## monoclinic Pd₂Au₆Al intermetallic in C2/m, (100)-oriented surface, 21.1 Å thick film
HSE06 results
work function Φ: 4.8 eV

## SrCa₄Mg intermetallic, thin (110)-oriented layer, approximately 8 Å thick, indexed in the ordered unit cell, with Cd on the outermost Ca sites
rMS-RPBEl results
work function Φ: 2.9 eV

## tetragonal Hf₃P (hafnium phosphide) in I-4, (110)-oriented surface, 15.0 Å thick film
optB88-vdW results
work function Φ: 3.6 eV

## tetragonal Ta₃VW₄ intermetallic in P4/mmm, (110)-oriented surface, 6.7 Å thick film
HSE06 results
work function Φ: 4.9 eV

## tetragonal VRuAg₂ intermetallic in P4/nmm, (100)-oriented surface, 8.8 Å thick film
rev-vdW-DF2 results
work function Φ: 4.5 eV

## CaMnCl₆ (calcium manganese chloride), neutral Ca vacancy in a sheet, periodic cell with 32 atoms
PBEsol results
work function Φ: 7.4 eV

## tetragonal BaIrNiAs₂ (barium iridium nickel arsenide) in I-4m2, (100)-oriented surface, 8.0 Å thick film
r2SCAN results
work function Φ: 3.4 eV

## CaAuAl in P4/nmm, (100) surface, 19.3 Å film
r2SCAN+SOC results
work function Φ: 3.6 eV

## tetragonal BaAg₂GaSn intermetallic in P4/nmm, (100)-oriented surface, 11.8 Å thick film
HSE06 results
work function Φ: 3.6 eV

## tetragonal HfRh₂Al₅ intermetallic in I4/mmm, (100)-oriented surface, 6.1 Å thick film
optPBE-vdW results
work function Φ: 4.6 eV

## tetragonal Zr₂TaRh intermetallic in P4/mmm, (110)-oriented surface, 4.6 Å thick film
r2SCAN results
work function Φ: 3.8 eV

## hexagonal MgCu₃Ga₂ intermetallic in P6₃/mmc, (10-10)-oriented surface, 3.6 Å thick film
HISS results
work function Φ: 4.4 eV